DFT results

Task: estimate the r2SCAN result for GaPd2 [Pnma].
Answer: Bader volume averaged over Pd sites 16.2 Å^3 and Bader volume averaged over Ga sites 11.5 Å^3